DFT results

DFT-HSE06 predicts that trigonal Bi2 Ge1 Te4 (P-3m1) has a computed direct band gap of 1.36 eV. When Bi2 Ge1 Te4 (R-3m) is measured, the band gap is 0.18 eV.
DFT-HSE06 gives orthorhombic Br2 H6 N2 Sn1 (Imm2) a computed band gap of 2.92 eV.
DFT-r2SCAN predicts that orthorhombic tungsten beryllium boride (W2BeB) (Amm2) has a solar-weighted absorptance of a planar surface of 40 %, a plasmonic figure of merit −ε′/ε″ at 633 nm of 0.05, a reflectance at 633 nm of 50 %, a reflectance difference between polarizations at 633 nm of 14 points and an Ep,mid/Ep,max of the three principal plasma energies of 0.91.
phonons alone in r2SCAN, at 300 K gives LaPdCd (P-62m) an electron MFP at room temperature from r²SCAN of 4.1 nm.
r2SCAN+rVV10 gives tetragonal Lu-Mg-Pb compound LuMgPb (I4/mmm) a charge-current spin polarization Pj (majority spin positive) of 0.0 %, a r.m.s. velocity on the Fermi surface of 5.80 10⁵ m/s, a smallest principal plasma frequency of 2.28 eV, a resistivity–mean free path product of 30.3 10⁻¹⁶ Ω m², a best-axis resistivity scaling figure of merit ρ0 × λ of 24.9 10⁻¹⁶ Ω m² and a ρλ along the worst axis of 53.1 10⁻¹⁶ Ω m².
DFT-r2SCAN predicts that DyCuOTe (P4/nmm) has an average volume per atom of 18.5 Å³ per atom.
DFT-r2SCAN predicts that hexagonal dipotassium ditelluride (P63/mmc) has a formation energy of -0.98 eV/atom.
DFT-r2SCAN predicts that monoclinic lead(II) sulfide (C2/m) has a formation energy of -0.64 eV/atom. Experimentally, PbS (cubic, Fm-3m) has a formation enthalpy of -98.3 kJ/mol (298 K).